{"formula": "film of zinc selenide (110) (F-43m) on zirconia (110) (Fm-3m)", "xc": "r2SCAN+rVV10 with HSE06 band edges", "hole barrier from ZnSe into ZrO2 [eV]": 2.29, "electron barrier from ZrO2 into ZnSe [eV]": -0.362}
{"formula": "germanium (100)–rhenium interface", "xc": "r2SCAN with HSE06 band edges", "n-type barrier height [eV]": 0.590, "p-type barrier height [eV]": 0.0631}
{"formula": "film of calcium cyanamide (01-12) (R-3m) on dicalcium aluminate (010) (Ima2)", "xc": "r2SCAN+rVV10 with HSE06 band edges", "hole barrier from CaCN2 into Ca2Al2O5 [eV]": 0.744, "electron barrier from Ca2Al2O5 into CaCN2 [eV]": 0.309}
{"formula": "BaMg2Bi2 (10-11) (P-3m1) deposited on calcium oxide (100) (Fm-3m)", "xc": "r2SCAN+rVV10", "separation work [J/m^2]": 0.563, "d_min (film–substrate) [angstrom]": 2.04, "interface dipole potential [eV]": 1.38}
{"formula": "zirconium nitride chloride/cadmium iodide van der Waals heterostructure", "xc": "r2SCAN+rVV10", "interlayer binding energy [meV/Å^2]": 10.5, "d_int [angstrom]": 3.59, "interface dipole energy [eV]": -0.0273}
{"formula": "LuBi3O6", "sg": "R-3", "xc": "r2SCAN", "K_0 [GPa]": 60}
{"formula": "chromium dioxide (110) (P4_2/mnm) deposited on iridium (100) (Fm-3m)", "xc": "r2SCAN+rVV10", "separation work [J/m^2]": 2.70, "d_min (film–substrate) [angstrom]": 1.86, "ΔΦ (CrO2 relative to Ir) [eV]": 0.294}
{"formula": "sodium bromide (100) (Fm-3m) deposited on palladium diselenide (001) (Pbca)", "xc": "r2SCAN+rVV10", "separation work [J/m^2]": 0.323, "d_min (film–substrate) [angstrom]": 3.09, "interface dipole potential [eV]": -0.164}